Computed values

We ran r2SCAN ΔSCF on r2SCAN+rVV10 geometries on an N atom (in C8H25HfN4; bonded to 2 C and Hf, and to Hf of the surface) of reacted Hf(NMe2)4 (turned into C8H25HfN4 (with H from the slab, on Hf and O)) on hydroxylated monoclinic HfO2(001), with 7.6 bridging OH per nm² (coverage 0.95 per nm²) (remark: not checked against measurements; other products may be lower) and found that its N 1s binding energy minus that of N bonded to 2 C and one Hf in Hf(NMe2)4 gas is -0.08 eV, its initial-state N 1s CLS vs N bonded to 2 C and Hf in Hf(NMe2)4(g) is 1.01 eV and its final-state (FS) term of the N 1s CLS vs. N coordinated by 2 C and Hf in a free TDMAH molecule is -1.09 eV. We ran r2SCAN ΔSCF on r2SCAN+rVV10 geometries on an N atom (in C8H23N4Zr; bonded to 2 C and Zr, and to W of the surface; one of 2 alike) of reacted Zr(NMe2)4 (split into C8H23N4Zr (on W) and H (on W)) on adsorbate-free W(110) (coverage = 0.88/nm2) (remark: not checked against measurements; other products may be lower) and found that its N 1s core-level shift (CLS) referenced to N bonded to 2 C and Zr in a free Zr(NMe2)4 molecule, with the adsorbate-free substrate's work function added is 0.71 eV, its initial-state part of the N 1s shift (relative to N bonded to 2 C and Zr in gaseous Zr(NMe2)4, after adding the adsorbate-free surface's work function) is 2.87 eV and its final-state (screening) part of the N 1s shift (relative to N bonded to 2 C and Zr in gaseous Zr(NMe2)4, after adding the adsorbate-free surface's work function) is -2.16 eV. When an N atom (bonded to 2 C and Hf, and to Zr of the surface; one of 2 alike) of intact adsorbed HfCp(NMe2)3 on pristine (-111) facet of m-ZrO2 (coverage = 0.75/nm2) is calculated with PBEsol ΔSCF on r2SCAN+rVV10 geometries (remark: not checked against measurements), the binding-energy shift of the N 1s photoelectron line from that of N with 2 C and one Hf as bonded neighbours in the gaseous HfCp(NMe2)3 precursor is -0.16 eV. We ran HSE06 ΔSCF on r2SCAN+rVV10 geometries on an N atom (in C2H6N; bonded to 2 C, and to Ti of the surface) of the adsorbed product of the step SiMe3(NMe2) → SiMe3* + NMe2* on clean anatase TiO2(101) (coverage = 0.86/nm2) (remark: not checked against measurements; the product may have lower forms) and found that its ΔBE(N 1s) vs. N bonded to 2 C and 1 Si in Me3SiNMe2(g) is -0.63 eV. We ran r2SCAN ΔSCF on r2SCAN+rVV10 geometries on an N atom (in a molecule with no bond to the surface; bonded to 2 C and Zr; one of 4 alike) of intact adsorbed Zr(NEtMe)4 on amorphous SiO2 with 4.1 Si-CH3 per nm² (coverage 0.69 per nm²) (remark: not checked against measurements; one small patch, and a learned potential made the glass) and found that its N 1s core-level shift (CLS) referenced to N bonded to 2 C and Zr in a free Zr(NMeEt)4 molecule is -0.86 eV, its initial-state part of the N 1s shift (relative to N bonded to 2 C and Zr in gaseous Zr(NEtMe)4) is -0.18 eV and its final-state (screening) part of the N 1s shift (relative to N bonded to 2 C and Zr in gaseous Zr(NEtMe)4) is -0.68 eV. We ran HSE06 ΔSCF on r2SCAN geometries on selenium at the nitrogen position in β-Si3N4 (charge -3, on the N site with 3 Si at 1.73 to 1.74 Å, atom: N with 3 Si at 1.69 to 2.00 Å, 2.9 Å from the defect) (remark: such values missed their lab check) and found that its N 1s core-level shift relative to the same site in the perfect crystal is -2.57 eV and its ΔEB(N 1s) relative to the perfect-crystal N site average is -2.47 eV. When an N atom (in C8H25HfN4; bonded to 2 C and Hf; accepting an H bond from O; one of 2 alike) of reacted Hf(NMe2)4 (turned into C8H25HfN4 (with H from the slab, on O)) on 4H-SiC(0001), with one OH on each top Si atom (coverage 1.02 per nm²) is calculated with r2SCAN ΔSCF on r2SCAN+rVV10 geometries (remark: not checked against measurements; an idealized termination; other products may be lower), the N 1s binding energy minus that of N bonded to 2 C and one Hf in Hf(NMe2)4 gas is -0.18 eV, the initial-state N 1s CLS vs N bonded to 2 C and Hf in Hf(NMe2)4(g) is 0.88 eV and the final-state (FS) term of the N 1s CLS vs. N coordinated by 2 C and Hf in a free TDMAH molecule is -1.06 eV. When an N atom (in C3H8N; bonded to 2 C, and to Si of the surface) of the adsorbed product of the step Hf(NEtMe)4 → Hf(NEtMe)3* + NEtMe* on clean Si(100)-p(2×2) with buckled dimers (coverage = 0.85/nm2) is calculated with HSE06 ΔSCF on r2SCAN+rVV10 geometries (remark: not checked against measurements; the product may have lower forms), the binding-energy offset of the N 1s photoemission line from that of N bonded to one Hf and 2 C in Hf(NMeEt)4 gas is 0.16 eV. We ran r2SCAN ΔSCF on r2SCAN+rVV10 geometries on an N atom (bonded to H and 2 C, and to Ru of the surface) of intact adsorbed HNEtMe on clean (110)-oriented RuAl surface (coverage = 1.00/nm2) (remark: not checked against measurements) and found that its core-level N 1s binding-energy shift (relative to N bonded to H and 2 C in gaseous HNEtMe, after adding the adsorbate-free surface's work function) is 0.14 eV, its initial-state part of the N 1s shift (relative to N bonded to H and 2 C in gaseous HNEtMe, after adding the adsorbate-free surface's work function) is 2.85 eV and its final-state (screening) part of the N 1s shift (relative to N bonded to H and 2 C in gaseous HNEtMe, after adding the adsorbate-free surface's work function) is -2.71 eV. When phosphorus at the silicon position adjacent to a hydrogen interstitial defect in sinoite (Si2N2O) (charge 0, atom: N with 1 P at 1.69 Å and 2 Si at 1.73 to 1.76 Å, 1.7 Å from the defect) is calculated with HSE06 ΔSCF on r2SCAN geometries (remark: such values missed their lab check), the binding-energy shift of the N 1s photoemission peak from its position in the defect-free material is 0.28 eV. When an N atom (in FN; bonded to F, and to 3 Cu of the surface) of reacted NF3 (split into FN (on Cu) and 2 × F (on Cu)) on adsorbate-free Cu(111) (coverage = 1.14/nm2) is calculated with PBEsol ΔSCF on r2SCAN+rVV10 geometries (remark: not checked against measurements; other products may be lower), the N 1s binding energy shift relative to N bonded to 3 F in gas-phase NF3, with the work function of the adsorbate-free surface added is -10.96 eV. We ran PBEsol ΔSCF on HSE06 geometries on an N atom (bonded to 3 Si at 1.71 to 1.72 Å; 3.0 Å into the amorphous Si4O5N2 from the interface) in a stack of Si4O5N2/Si(001) interface (remark: atoms' shifts narrowly missed their lab check; one small model of the interface) and found that its N 1s core-level shift with respect to the mean binding energy in the a-Si4O5N2 interior is -0.35 eV, its initial-state N 1s core-level shift with respect to the average line position inside the a-Si4O5N2 is -0.28 eV and its final-state contribution to the N 1s core-level shift relative to the mean line inside the amorphous Si4O5N2 is -0.07 eV. We ran PBEsol ΔSCF on r2SCAN+rVV10 geometries on an N atom (in C2H6N; bonded to 2 C, and to 2 Ru of the surface) of the adsorbed product of the step Hf(NMe2)4 → Hf(NMe2)3* + NMe2* on adsorbate-free Ru(0001) (coverage = 0.99/nm2) (remark: not checked against measurements; the product may have lower forms) and found that its ΔBE(N 1s) vs. N bonded to 2 C and Hf in Hf(NMe2)4(g) after adding Φ of the adsorbate-free surface is 0.71 eV. When a vacancy on the nitrogen sublattice adjacent to a hydrogen interstitial defect in c-BN (charge 0, atom: N with 4 B at 1.55 to 1.59 Å, 2.5 Å from the defect) is calculated with r2SCAN ΔSCF (remark: such values missed their lab check), the binding-energy shift of the N 1s photoemission peak from its position in the defect-free material is 0.06 eV, the N 1s BE shift due to initial-state effects, relative to the perfect lattice is 0.20 eV and the core-hole screening component of the nitrogen 1s XPS chemical shift vs. the defect-free crystal is -0.14 eV. When P on N's site next to interstitial N in wurtzite GaN (space group P63mc) (charge +1, atom: N with 1 P at 1.74 Å and 3 Ga at 1.97 to 2.05 Å, 1.7 Å from the defect) is calculated with PBEsol ΔSCF on r2SCAN geometries (remark: such values missed their lab check), the binding-energy shift of the N 1s photoemission peak from its position in the defect-free material is 0.89 eV. We ran PBEsol ΔSCF on r2SCAN+rVV10 geometries on an N atom (bonded to 2 C and Ti, and to Si of the surface; one of 3 alike) of intact adsorbed Ti(NMe2)4 on bare CoSi2(111) slab whose topmost trilayer is Si–Co–Si (coverage = 0.91/nm2) (remark: not checked against measurements) and found that its N 1s core-level shift (CLS) from N bonded to 2 C and one Ti in an isolated TDMAT molecule, referred to the vacuum level by adding the adsorbate-free slab's work function is 1.27 eV. When an N atom (in C4H12NSi; bonded to 2 C and Si, and to Al of the surface) of reacted SiMe3(NMe2) (split into C4H12NSi (on Al and N) and CH3 (on Al)) on clean (10-10)-oriented AlN surface (coverage = 1.08/nm2) is calculated with HSE06 ΔSCF on r2SCAN+rVV10 geometries (remark: not checked against measurements; other products may be lower), the ΔBE(N 1s) vs. N bonded to 2 C and 1 Si in Me3SiNMe2(g) is 1.04 eV. When an N atom (in C6H18HfN3; bonded to 2 C and Hf, and to In of the surface) of the adsorbed product of the step Hf(NMe2)4 → Hf(NMe2)3* + NMe2* on clean (110)-oriented InP surface (coverage = 0.68/nm2) is calculated with HSE06 ΔSCF on r2SCAN+rVV10 geometries (remark: not checked against measurements; the product may have lower forms), the N 1s binding energy minus that of N bonded to 2 C and one Hf in Hf(NMe2)4 gas is 0.64 eV. When an N atom (bonded to 2 C and Hf, and to Ti of the surface; N-C 1.46 to 1.47 Å, N-Hf 2.20 Å, N-surface Ti 2.29 Å; one of 2 alike) of intact adsorbed Hf(NMe2)4 on clean (100)-oriented TiN surface (coverage = 0.86/nm2) is calculated with RPBE ΔSCF on r2SCAN+rVV10 geometries (remark: not checked against measurements; the hole is probably overscreened in this small cell), the ΔBE(N 1s) vs. N bonded to 2 C and Hf in Hf(NMe2)4(g) after adding Φ of the adsorbate-free surface is -1.13 eV. We ran HSE06 ΔSCF on r2SCAN+rVV10 geometries on an N atom (bonded to 2 C and Si, and to Mg of the surface) of intact adsorbed SiMe3(NMe2) on clean (100)-oriented MgO surface (coverage = 0.71/nm2) (remark: not checked against measurements) and found that its ΔBE(N 1s) vs. N bonded to 2 C and 1 Si in Me3SiNMe2(g) is -0.01 eV. When nitrogen at the oxygen position adjacent to a vacancy on the oxygen sublattice in tetragonal HfSiO4 (space group I41/amd) (charge -1, atom: N with 1 Si at 1.67 Å and 2 Hf at 2.03 to 2.11 Å, part of the defect) is calculated with HSE06 ΔSCF on r2SCAN geometries (remark: such values missed their lab check), the N 1s core-level shift with respect to N_O in the -1 charge state is 0.24 eV. We ran r2SCAN ΔSCF on HSE06 geometries on an N atom (bonded to 3 Si at 1.68 to 1.87 Å; 0.0 Å from the defect's centre; 0.7 Å into the Si from the interface) at an N dangling bond (backed by two Si) (charge +1; 0.7 Å into the Si from the interface) in a stack of Si3N4/Si(001) interface (remark: atoms' shifts narrowly missed their lab check; one small model of the interface) and found that its N 1s CLS vs. the same atom with the defect absent is -0.01 eV. We ran PBEsol ΔSCF on r2SCAN geometries on an N atom (bonded to 5 Ti at 2.04 to 2.17 Å; 4.0 Å from the defect's centre; in the electrode's outer plane) at La on Al's site (3.6 Å into the amorphous Al2O3 from the electrode's outer plane) in a stack of a-Al2O3 between two TiN(001) contacts (5.2 extra O/nm²) (remark: atoms' shifts narrowly missed their lab check; one small model of the interface; the stack has a lower, rebuilt form; includes a wider rearrangement of the stack; atoms move off their sites) and found that its N 1s CLS vs. the same atom with the defect absent is -0.13 eV, its N 1s core-level shift in the initial-state approximation, with respect to the same atom in the absence of the defect is -0.10 eV and its final-state term of ΔEB(N 1s) relative to the same atom in the defect-free model is -0.03 eV. We ran r2SCAN ΔSCF on r2SCAN+rVV10 geometries on an N atom (in C2H6N; bonded to 2 C, and to 2 Mo of the surface) of the adsorbed product of the step Ti(NMe2)4 → Ti(NMe2)3* + NMe2* on Mo(110) with one threefold-site O atom per two top-layer Mo atoms (2×1 periodicity) (coverage = 0.89/nm2) (remark: not checked against measurements; the product may have lower forms) and found that its N 1s core-level shift (CLS) from N bonded to 2 C and one Ti in an isolated TDMAT molecule, referred to the vacuum level by adding the adsorbate-free slab's work function is 0.49 eV, its initial-state part of the N 1s shift (relative to N bonded to 2 C and Ti in gaseous Ti(NMe2)4, after adding the adsorbate-free surface's work function) is 2.71 eV and its final-state (screening) part of the N 1s shift (relative to N bonded to 2 C and Ti in gaseous Ti(NMe2)4, after adding the adsorbate-free surface's work function) is -2.22 eV.